orthorhombic Zr$_{5}$C$_{4}$N (Immm) by HSE (remark: doubtful: it includes the strain energy of another functional's geometry) → enthalpy of formation -1.2 eV atom⁻¹
tetragonal Co$_{4}$NiSi$_{10}$ (I4/mmm) by HSE → enthalpy of formation -0.4 eV atom⁻¹
VCr8 (I4/mmm) by GGA-PBEsol → enthalpy of formation 0.0 eV atom⁻¹
rhombohedral ScPt$_{4}$Al$_{3}$ (R$\bar{3}$m) by r²SCAN → enthalpy of formation -1.1 eV atom⁻¹
rhombohedral Mg$_{2}$Cd$_{3}$SSe$_{4}$ (R3m) by GGA-PBEsol → enthalpy of formation -0.8 eV atom⁻¹
Mg3NiIn3Ge2 (P-62m) by MACE-MPA-0 (machine-learned potential) → enthalpy of formation -0.1 eV atom⁻¹
monoclinic Ba$_{2}$LuScAu$_{2}$Te$_{6}$ (C2/m) by AM05 → enthalpy of formation -1.2 eV atom⁻¹
IrPtGe2 (P21/m) by r²SCAN → enthalpy of formation -0.5 eV atom⁻¹
hexagonal K$_{2}$NaBi (P6$_{3}$/mmc) by MS0 (remark: doubtful: it includes the strain energy of another functional's geometry) → enthalpy of formation -0.4 eV atom⁻¹
SrRh2As2 (P21/c) by PET-OMAD-S (machine-learned potential) → enthalpy of formation -0.8 eV atom⁻¹
CSiGe2 (Pmn21) by WC (remark: doubtful: it includes the strain energy of another functional's geometry) → enthalpy of formation 0.3 eV atom⁻¹
hexagonal Zr$_{6}$FeGa$_{2}$ (P$\bar{6}$2m) by PET-OMat-S (machine-learned potential) → enthalpy of formation -0.4 eV atom⁻¹
Mn2CoNi3Au2N (Fmm2) by GGA-PBEsol → enthalpy of formation -0.1 eV atom⁻¹
In2GeTe6 (C2/c) by GGA-PBEsol → enthalpy of formation -0.1 eV atom⁻¹
Au2SiTe4 (I-42m) by PET-OMat-S (machine-learned potential) → enthalpy of formation 0.0 eV atom⁻¹
Sn2TiTe5Se (Cm) by r2SCAN+rVV10 (remark: doubtful: it includes the strain energy of another functional's geometry) → enthalpy of formation -0.4 eV atom⁻¹
LaScTa2O8 (P2) by BLYP (remark: doubtful: it includes the strain energy of another functional's geometry) → enthalpy of formation -3.4 eV atom⁻¹
rhombohedral Co$_{3}$Cu$_{2}$Al$_{2}$ (R3m) by MACE-MPA-0 (machine-learned potential) → enthalpy of formation 0.1 eV atom⁻¹
trigonal MgScIr$_{2}$Ga$_{2}$ (P$\bar{3}$m1) by GGA-PBEsol → enthalpy of formation -0.6 eV atom⁻¹
tetragonal Mg$_{2}$Pt$_{5}$As$_{2}$ (P4/mmm) by PET-OMat-S (machine-learned potential) → enthalpy of formation -0.5 eV atom⁻¹
tetragonal MnCo$_{4}$Ni$_{4}$ (I4/mmm) by r²SCAN → enthalpy of formation 0.0 eV atom⁻¹
rhombohedral Nb$_{3}$VTe$_{8}$ (R$\bar{3}$m), freestanding sheet, layer count 1 by HSE06+D3(BJ) (remark: not the ground state; doubtful: it includes the strain energy of another functional's geometry) → enthalpy of formation -0.3 eV atom⁻¹
orthorhombic Ba$_{2}$SrCl$_{6}$ (Immm) by r²SCAN → enthalpy of formation -2.9 eV atom⁻¹
monoclinic NbWGe$_{4}$ (C2/m) by MACE-MPA-0 (machine-learned potential) → enthalpy of formation -0.1 eV atom⁻¹